Simulation summary

[DFT (LDA)] (100)-oriented RuSeTe surface [#31], 9.8-Å-thick slab (remark: doubtful: it includes the strain energy of another functional's geometry): surface formation energy = 1.5 J/m²
[DFT (PBEsol)] Ni3Pb2S2 [#166]: theoretical gap between the highest occupied and lowest unoccupied levels = 0.000 eV